When Fe2VTe4 (C2/m) is calculated with r2SCAN meta-GGA, the largest spin moment within a sphere is 3.10 μB.

We ran r2SCAN meta-GGA on rhombohedral Cs2URu3O12 (R-3m) and found that its largest spin moment within a sphere is 1.14 μB.

When monoclinic LiGa4VO8 (C2/m) is calculated with r2SCAN+U, the largest spin moment within a sphere is 1.54 μB.

We ran r2SCAN+rVV10 on monoclinic Sr2(O2)Br3 (C2/m) and found that its largest spin moment within a sphere is 0.32 μB.

We ran r2SCAN meta-GGA on Ce2CoIn8 (P4/mmm) and found that its largest spin moment within a sphere is 1.07 μB.

We ran r2SCAN+U on CsMnGaF6 (Imma) and found that its largest spin moment within a sphere is 4.22 μB, its mean spin splitting in the top 1 eV of filled states is 0.011 eV, its mean spin splitting in the bottom 1 eV of empty states is 0.007 eV and its best other order less best altermagnet is 0.2 meV per magnetic atom.

We ran r2SCAN meta-GGA on tetragonal YFe2Ga2B (P4/mmm) and found that its largest spin moment within a sphere is 2.03 μB and its best other order less best altermagnet is -102 meV per magnetic atom.

We ran r2SCAN meta-GGA on Ti3TaNb (C2/m) and found that its largest spin moment within a sphere is 0.46 μB.

We ran r2SCAN meta-GGA on θ-Cr7Al45 and found that its largest spin moment within a sphere is 1.18 μB.

When monoclinic Ca5Co2N6 (C2/c) is calculated with r2SCAN meta-GGA, the largest spin moment within a sphere is 2.19 μB and the best other order less best altermagnet is -170 meV per magnetic atom.

We ran r2SCAN meta-GGA on Fe3Rh13 (Amm2) and found that its largest spin moment within a sphere is 3.32 μB.

When monoclinic CsRbMnBr4 (P21/m) is calculated with r2SCAN+U+rVV10, the largest spin moment within a sphere is 4.38 μB.

We ran r2SCAN meta-GGA on RuP2O7 (P-1) and found that its largest spin moment within a sphere is 1.13 μB.

We ran r2SCAN+U on monoclinic Cu2NiF6 (C2/c) and found that its largest spin moment within a sphere is 1.74 μB and its best other order less best altermagnet is -9.5 meV per magnetic atom.

When orthorhombic V12NiPt3 (Pmmm) is calculated with r2SCAN meta-GGA, the largest spin moment within a sphere is 0.66 μB.

When tetragonal Zr2FeCoIr2Al2 (P-4m2) is calculated with r2SCAN meta-GGA, the largest spin moment within a sphere is 1.45 μB.

When monoclinic CsMgMnBr5 (C2/c) is calculated with r2SCAN+U+rVV10, the largest spin moment within a sphere is 4.43 μB.

When orthorhombic Sr2OsO5 (Pnma) is calculated with r2SCAN meta-GGA, the largest spin moment within a sphere is 0.69 μB and the best other order less best altermagnet is -41 meV per magnetic atom.

We ran r2SCAN meta-GGA on monoclinic K2NiCr2Se6 (C2/m) and found that its largest spin moment within a sphere is 2.87 μB.

We ran r2SCAN meta-GGA on monoclinic Mn2Pd3Sn (C2/m) and found that its largest spin moment within a sphere is 4.19 μB.

When tetragonal Cs4Mn2PdF12 (I41/amd) is calculated with r2SCAN+U, the largest spin moment within a sphere is 3.23 μB and the best other order less best altermagnet is -0.2 meV per magnetic atom.

We ran r2SCAN+rVV10 on orthorhombic PaBr2Cl2 (Cmmm) and found that its largest spin moment within a sphere is 0.83 μB.

We ran r2SCAN meta-GGA on hexagonal V2CSb (P63/mmc) and found that its largest spin moment within a sphere is 0.69 μB.

When tetragonal FeNiAl2 (P4/mmm) is calculated with r2SCAN meta-GGA, the largest spin moment within a sphere is 1.19 μB.